First-principles data

## orthorhombic Sr$_{2}$NiZn$_{3}$Ga$_{4}$ (No. 21)
N12 results
electronic density of states near the Fermi level (within about 0.4 eV): 0.477 states/eV per atom

## hexagonal YSeF (11-20) (No. 194), 7.9 Å film
vdW-DF2 results
electron affinity (EA): 3.69 eV

## hexagonal Nb$_{3}$AsTe$_{3}$ (No. 176), Pb replacing As (Pb$_\text{As}$), 1 in 6
r2SCAN+SOC results
electronic density of states near the Fermi level (within about 0.4 eV): 0.425 states/eV per atom

## orthorhombic ZrTa$_{3}$C$_{4}$ (No. 47), neutral Ta vacancy defect (Vac$_\text{Ta}$) (site 1 of 2), 32-atom cell, from the pure elements
HSE06 results
remark: doubtful: it includes the strain energy of another functional's geometry
formation enthalpy: 5.13 eV

## WMoSSe$_{3}$, free-standing 2D crystal
r2SCAN results
remark: doubtful
electron affinity (EA): 4.10 eV

## Cr2GaC MAX phase (P63/mmc)
LDA results
electronic density of states near the Fermi level (within about 0.4 eV): 0.914 states/eV per atom

## K2PtCl6-type K$_{2}$SiH$_{6}$, O replacing H (O$_\text{H}$), 1 in 24
TM results
remark: doubtful: the moment doesn't fit the electron count, so bands are partly filled on this k-mesh
net spin magnetisation per cell: 0.705 μ_B
maximum local spin moment: 0.070 μ_B

## alpha-BiFeO$_{3}$, Te replacing Bi (Te$_\text{Bi}$), 1 in 6
r2SCAN results
calculated largest spacing between adjacent energy levels near the Fermi level: 1.599 eV
calculated highest occupied to lowest unoccupied eigenvalue gap: 0.000 eV

## trigonal SrMgAu$_{2}$Ge$_{2}$ (11-20) (No. 164), 11.1 Å film
LDA results
remark: doubtful: it includes the strain energy of another functional's geometry
specific surface energy: 1.00 J/m2

## orthorhombic KLiCu$_{2}$Cl$_{4}$ (001) (No. 23), 16.0 Å film
HSE06 results
calculated E$_{gap}$: 3.83 eV

## A15 V$_{3}$Pd
r2SCAN results
electronic density of states near the Fermi level (within about 0.4 eV): 1.260 states/eV per atom

## monoclinic PbSnS$_{2}$ (010) (No. 12), 8.2 Å film
HISS+SOC results
remark: doubtful: the cells may differ in a second way, such as a distortion that only some of them made, so their differences needn't come from the stated change
electron affinity (EA): 3.52 eV

## orthorhombic ordered Cd$_{0.25}$Zn$_{0.75}$O (No. 31), Se replacing O (Se$_\text{O}$) (site 1 of 3), 1 in 16
r2SCAN results
a-axis length: 6.741 Å
cell parameter along the b axis: 5.879 Å
lattice parameter c: 5.370 Å
avg. dopant–NN distance (4 neighbors): 2.440 Å
relative change in volume per atom: 4.011 %

## monoclinic CsLiMgS$_{2}$ (No. 12)
M11 results
calculated largest spacing between adjacent energy levels near the Fermi level: 8.653 eV
calculated highest occupied to lowest unoccupied eigenvalue gap: 8.653 eV

## hexagonal LaScO$_{3}$ (11-20) (No. 187), 11.9 Å film
r2SCAN results
specific surface energy: 1.70 J/m2

## trigonal CoCu$_{2}$Al$_{3}$ (11-20) (No. 156), 8.2 Å film
r2SCAN results
specific surface energy: 1.48 J/m2

## BaGa2Si2 (Cmcm)
r2SCAN+SOC results
V/N: 22.9 Å3/atom

## KGeF2Cl (P21/m), (010) surface, 5.9 Å film
r2SCAN results
calculated E$_{gap}$: 4.49 eV

## B11 TiAu (No. 129), As replacing Ti (As$_\text{Ti}$), 1 in 16
PBEsol results
electronic density of states near the Fermi level (within about 0.4 eV): 0.585 states/eV per atom

## orthorhombic Mg$_{2}$ScPd (No. 63), Ti replacing Sc (Ti$_\text{Sc}$), 1 in 6
MS-PBEl results
ΔE$_{sub}$: 1.25 eV

## tetragonal YTi$_{2}$Co$_{2}$ (100) (No. 139), 16.4 Å film
HSE06 results
remark: doubtful: it includes the strain energy of another functional's geometry
specific surface energy: 1.86 J/m2

## tetragonal Y$_{2}$ScRh$_{3}$ (No. 123), Cd replacing Sc (Cd$_\text{Sc}$), 1 in 4
PBEsol results
ΔE$_{sub}$: 1.36 eV

## BeP2 (C2/c), (001) surface, 7.5 Å film
PBEsol results
E$_{vac}$ − E$_{VBM}$: 4.36 eV

## Al2C (P-3m1), Sn substituting for Al, 1 in 18
r2SCAN+rVV10 results
remark: doubtful
ΔE$_{sub}$: 1.62 eV

## tetragonal Sr$_{2}$Ag$_{3}$AlSn$_{4}$ (No. 115), neutral Ag vacancy defect (Vac$_\text{Ag}$) (5-fold site), 30-atom cell, from the pure elements
PET-MAD-S 1.6 (machine-learned potential) results
formation enthalpy: 0.32 eV

## Mg4Co (C2/c), (001) surface, 7.8 Å film
rMS-RPBEl results
remark: doubtful: it includes the strain energy of another functional's geometry
specific surface energy: 0.83 J/m2

## LaCoPdP2, (110) film, about 8 Å thick ({100} on the underlying tetragonal axes), with Ni for the outermost Co
r2SCAN results
electronic density of states near the Fermi level (within about 0.2 eV): 0.521 states/eV per atom

## Cs2KInCl6 (Fm-3m), (110) surface, 11.5 Å film
HSE06 results
nearest-neighbor distance averaged over all atoms: 2.797 Å
slab thickness d between the centres of the outermost atoms: 11.05 Å
minimum interatomic distance: 2.448 Å

## monoclinic InGa$_{3}$AlP$_{5}$ (No. 8)
PET-OMat-S (machine-learned potential) results
G$_{Hill}$: 43.57 GPa
Hill Young's modulus E$_{H}$: 109.0 GPa
Poisson's ratio (Voigt–Reuss–Hill average): 0.251
H$_{V}$ (empirical estimate): 6.578 GPa
polycrystalline P-wave velocity: 5.839 km s⁻¹
v$_{t}$ (polycrystal): 3.369 km s⁻¹

## MgGdAg (P-62m), (10-10) surface, 6.6 Å film
r2SCAN results
remark: not the ground state; doubtful: the cell's symmetry or starting geometry may have kept it from a lower structure
vacuum work function: 3.19 eV

## orthorhombic MoSTe (No. 62), P replacing Te (P$_\text{Te}$), 1 in 8
vdW-DF2 results
calculated largest spacing between adjacent energy levels near the Fermi level: 0.469 eV
calculated highest occupied to lowest unoccupied eigenvalue gap: 0.000 eV

## orthorhombic Tl$_{3}$AgH$_{4}$ (No. 44)
r2SCAN results
enthalpy of formation: 0.28 eV/atom